Computed values

1/2[11̄0](110) slip in AuAl₂ (space group Fm3̄m, cubic) (slip between atomic layers separated by 2.13 Å) was studied in PBEsol on r²SCAN geometries (remark: not checked against measurements), where its unstable SFE with out-of-plane relaxation only equals 1358 mJ/m².
The H-N interstitial pair in Mo (space group Im3̄m, cubic) (108-atom host supercell) was studied in PBEsol on rescaled r²SCAN geometries (remark: not checked against measurements; the interaction reaches far, so further shells and periodic images may matter; only an order of magnitude, with no vibrational entropy), where its log10 of the equilibrium association constant K = [XY]/([X][Y]) in dilute solution at 100 °C (pair and free-solute concentrations per host atom) equals 1.8 and its log10 of the equilibrium association constant K = [XY]/([X][Y]) in dilute solution at 400 °C (pair and free-solute concentrations per host atom) equals 1.3.
a 7-layer WS₂ slab with the stacking sequence AbA-BcB-CaC-AbA-BcB-CaC-AbA (site letters run upward through the stack, cations lowercase and anions uppercase) was studied in r²SCAN+rVV10, where its cell parameter a (kept at the isolated-layer value) equals 3.173 angstrom, its electrostatic potential difference (vacuum above minus vacuum below) equals -328.3 mV and its out-of-plane 2D polarization (positive upward) equals -2.907 pC/m.
Within dielectric-dependent range-separated hybrid r²SCAN, O on S's site beside a vacancy of S across the layer in free-standing monolayer 2H-MoS₂ (remark: such values missed their lab check) is found to have a (1+/0) donor level above the valence band of 0.33 eV, a (1+/0) donor level below the conduction band of 2.43 eV, a (+1/0) charge transition level relative to the vacuum level of -6.33 eV, a (0/1−) acceptor level above the valence band of 2.08 eV, a (0/1−) acceptor level below the conduction band of 0.68 eV and a (0/-1) charge transition level relative to the vacuum level of -4.58 eV.
Within r²SCAN+rVV10, the removal of one surface atom as SiH4(g) on initially bare CoSi2(111), ending in a Si-Co-Si trilayer, after adsorbing 12.8 H per nm² (1.10 nm^2 surface supercell) (remark: not checked against measurements; an upper bound) is found to have an E_rem, lowest value among the sites found, any ligands sourced from the surface of 2.89 eV.
cerium-doped HfO₂ in the polar Pca2_1 phase, Ce on 6.25% of cation sites (film orientation (001), +1% biaxial strain, Hf₃₀Ce₂O₆₄ simulation cell, one quasi-random structure) was studied in LDA (remark: not checked against measurements), where its a lattice parameter equals 5.252 angstrom, its b lattice parameter equals 5.056 angstrom and its c-axis lattice constant equals 4.992 angstrom.
A Zn atom (bonded to 4 O; 3.10 Å from the defect) at an O vacancy holding one H (charge -1; as H on metal; the missing O was bonded to 1 In, 1 Ga and 1 Zn; nearest metals Ga at 1.7 Å, In at 2.1 Å, Zn at 2.5 Å, Ga at 2.9 Å and Ga at 3.1 Å) in amorphous In-Ga-Zn oxide (In:Ga:Zn = 1:2:1) was studied in HSE06 on r²SCAN geometries (remark: such values missed their lab check; a learned potential made the glass; it may ionize in a larger cell; metals trap two of the electrons, and in HSE06 such forms are almost never as stable as charge +1; the sign means little, as η is near 1), where its ⁶⁷Zn NMR quadrupolar coupling parameter C_Q equals -19.4 MHz.
Within LAK on r²SCAN geometries, an O atom (bonded to 3 In at 2.05 to 2.15 Å) in amorphous InGaZnO_x (In/Ga/Zn molar ratio 3/1/2) (quenched sample no. 5, free of defects) (remark: such values missed their lab check; a learned potential made the glass) is found to have a ¹⁷O quadrupole coupling C_Q (eQV_zz/h) of 5.13 MHz.
Within r²SCAN molecular dynamics, one impact of a neutral 5 eV Cl atom on Cl/Si(100)-(2×1) (two Cl per dimer, one on each atom) (incident along the normal, aimed at a point 0.1 Å from the highest Si atom, on a line that passes 0.75 Å from Cl 1.9 Å above the top and 0.10 Å from Si at the top, slab at 0 K) (remark: not checked against measurements; one trajectory, not a mean) is found to have a relaxed depth of the Cl that stays (below the host's highest atom, negative above it) of -2.2 Å, a number of the slab's bonds left broken (between the atoms that remain, after relaxing) of 1 and a number of new bonds in the slab (between the atoms that remain, after relaxing) of 0.00.
the gas-phase ion-pair formation e⁻ + PHMe2 → PHMe⁺ + CH3⁻ + e⁻ was studied in B2GP-PLYP-D3(BJ)//ωB97X-D3(BJ) (remark: not checked against measurements), where its thermodynamic threshold energy at 0 K equals 11.72 eV.
Within PBE0-D3(BJ) on r²SCAN+rVV10 geometries, the reaction Si-CH3 + HCl → Si-Cl + CH4 of one molecule with one Si-CH3 bond in methylated silica glass (SiCOH) with three Si atoms for every two methyl groups (simulation cell Si₂₇C₁₈O₄₅H₅₄) (bond with the minimum transition-state energy among those sampled) (remark: barely checked against measurements; the glass is a bond-switching model; probably about 0.2 eV too low, to judge by coupled cluster on molecules) is found to have a ΔE‡ relative to the molecule's lowest minimum beside the bond of 1.70 eV.
Within r²SCAN+rVV10, perovskite SrHfO₃ with 2 substitutional Sc_Hf and 1 V_O in 8 formula units (most stable of the arrangements considered, mechanically free, symmetry Pm) (remark: not checked against measurements) is found to have an ECN of Hf of 6, a maximum displacement d_max of Hf from its ideal site of 0.04 angstrom, an avg. bond distance for Sc of 2.030 angstrom, a d_min of Sc bonds of 1.928 angstrom, an ECN of Sc of 4.9 and a maximum displacement d_max of Sc from its ideal site of 0.15 angstrom.
a free pair of neutral calcium and barium atoms (lowest electronic state found, relative to the separated-atom limit) was studied in scalar-relativistic PBE0 (remark: not checked against measurements), where its V(r = 2.2 Å) equals 3.683 eV, its V(r = 2.4 Å) equals 2.117 eV, its V(r = 2.6 Å) equals 1.280 eV, its V(r = 2.8 Å) equals 0.794 eV, its V(r = 3 Å) equals 0.522 eV and its V(r = 3.25 Å) equals 0.359 eV.
Within r²SCAN+rVV10, the Au adatom on freestanding 1L β-arsenene is found to have a stable charge state at midgap Fermi level of 0.00 e.
Within scalar-relativistic LDA, an isolated pair of neutral Be and O atoms (lowest electronic state found, relative to the separate atoms) (remark: not checked against measurements) is found to have a V(r = 0.25 Å) of 512.0 eV, a V(r = 0.3 Å) of 338.3 eV, a V(r = 0.35 Å) of 233.8 eV, a V(r = 0.4 Å) of 168.4 eV, a V(r = 0.45 Å) of 126.0 eV and a V(r = 0.5 Å) of 97.46 eV.
Within B2GP-PLYP-D3(BJ)//ωB97X-D3(BJ), the gas-phase dissociative ionization e⁻ + TaHF → TaH + F⁺ + 2 e⁻ (remark: not checked against measurements; includes a large, rough spin-orbit shift; a ground state's spin is unsure) is found to have a thermodynamic threshold energy at 0 K of 23.71 eV.